First-principles data

## ordered PbS<sub>0.6</sub>Se<sub>0.4</sub> (space group R-3m, rhombohedral), substitutional silver impurity at the lead site (Ag<sub>Pb</sub>) (next to 6 S), 5% Ag doping
GGA-PBEsol results
lattice parameter a: 4.193 Å
unit cell dimension c: 51.63 Å
mean dopant–neighbour distance over the 6 closest atoms: 2.835 Å
relative change in volume per atom: -2.020 %

## WTiO<sub>4</sub> (space group Cmmm, orthorhombic)
GGA-PBEsol results
lattice parameter a: 6.622 Å
length of lattice vector b: 6.851 Å
unit cell dimension c: 2.834 Å
ρ<sub>calc</sub>: 7.637 g cm⁻³
average nearest-neighbor distance: 1.968 Å
smallest interatomic separation: 1.952 Å

## zinc-blende SiC
GGA-PBEsol results
lattice parameter a: 4.357 Å
lab value: a = 4.36 Å (3C, 300 K)

## Zn<sub>3</sub>CS (space group R32, rhombohedral)
GGA-PBE results
lattice parameter a: 6.005 Å
unit cell dimension c: 15.77 Å

## ordered HfSe<sub>1.5</sub>Te<sub>0.5</sub> (space group P3m1, trigonal), substitutional sulfur impurity at the selenium site (S<sub>Se</sub>) (site 1 of 3), 1 of 12 replaced
PBE+D3(BJ) results
lattice parameter a: 3.658 Å
unit cell dimension c: 13.04 Å
mean dopant–neighbour distance over the 3 closest atoms: 2.567 Å
relative change in volume per atom: -0.610 %

## SnO (space group Pmn2<sub>1</sub>, orthorhombic)
r2SCAN+rVV10 results
lattice parameter a: 3.312 Å
length of lattice vector b: 5.770 Å
unit cell dimension c: 3.953 Å
ρ<sub>calc</sub>: 5.921 g cm⁻³
average nearest-neighbor distance: 2.124 Å
average interlayer distance d: 5.770 Å
lab value: SnO (tetragonal, P4/nmm): density 6.446 g/cm³

## CGeSi<sub>6</sub> (space group P3m1, trigonal)
GGA-PBE results
lattice parameter a: 3.697 Å
unit cell dimension c: 12.35 Å

## Pt<sub>3</sub>Ga<sub>7</sub> (space group Im-3m, cubic), substitutional germanium impurity at the gallium site (Ge<sub>Ga</sub>) (4-fold site), 1 of 28 replaced
GGA-PBEsol results
lattice parameter a: 8.768 Å
mean dopant–neighbour distance over the 4 closest atoms: 2.582 Å
relative change in volume per atom: 0.093 %